formula; system; method; remark; energy of the conduction-band valley at fractional position 0.21 along the Γ→Z line relative to the conduction-band minimum, undoped host [eV]; Δ(E_valley − E_CBM) on doping for the conduction valley at fraction 0.21 from Γ toward Z [eV]; energy of the conduction valley at R relative to the band edge in the undoped host [eV]; change in the R-point conduction valley energy measured from the band edge due to doping [eV]
InAlP2 (P-4m2) with Se on 1.56% of the P sites (3.4×10²⁰ cm⁻³); ordered alloy, periodic array of neutral dopants, at the undoped r2SCAN lattice, no spin-orbit coupling; LAK on r2SCAN geometries; not checked against measurements; 0.137; 0.003; 0.323; -0.006